monoclinic Ga2O3, (Al_Ga–Ti_Ga) defect complex, charge 0, spin 1/2, on the Ga site with 6 O at a mean 2.00 Å and the Ga site with 6 O at a mean 2.00 Å, about C1 symmetry, nucleus: Ga with 6 O at 1.93 to 2.08 Å, 3.08 Å from the atom with the most spin by DFT-HSE06 (remark: rough, as it's sensitive to the k-mesh; the isotropic part lacks core polarization) -> Fermi contact term for ⁶⁹Ga 124 MHz, Ga-69 dipolar hyperfine constant A_dip (A∥ = A_iso + 2A_dip) 1.38 MHz
wurtzite GaN in No. 186, (Al_Ga–Mn_Ga) defect complex, charge +1, spin 3/2, about C1 symmetry, nucleus: Ga with 4 N at 1.93 to 2.00 Å, 3.22 Å from the atom with the most spin by DD-PBE0 on HSE06 geometries (remark: the isotropic part lacks core polarization) -> Fermi contact term for ⁶⁹Ga 27.9 MHz, Ga-69 dipolar hyperfine constant A_dip (A∥ = A_iso + 2A_dip) 1.76 MHz
zinc-blende GaP in F-43m, Te on P's site next to a vacancy of P, charge +1, spin 1/2, about C1 symmetry, nucleus: Ga with 3 P at 2.36 to 2.44 Å and 1 Ga at 2.70 Å, 3.74 Å from the atom with the most spin by r²SCAN on HSE06 geometries (remark: this charge is never the stable one; the isotropic part lacks core polarization; in a test radical the isotropic part was over 25% off the all-electron value) -> Fermi contact term for ⁶⁹Ga 247 MHz, Ga-69 dipolar hyperfine constant A_dip (A∥ = A_iso + 2A_dip) 14.3 MHz
ZB GaAs, (Si_As–Zn_Ga) defect complex, charge -1, spin 1/2, about C3v symmetry, nucleus: Ga with 4 As at 2.45 to 2.46 Å, 6.14 Å from the atom with the most spin, mean of 3 alike by DFT-HSE06 (remark: the isotropic part lacks core polarization) -> Fermi contact term for ⁶⁹Ga 8.64 MHz, Ga-69 dipolar hyperfine constant A_dip (A∥ = A_iso + 2A_dip) 2.53 MHz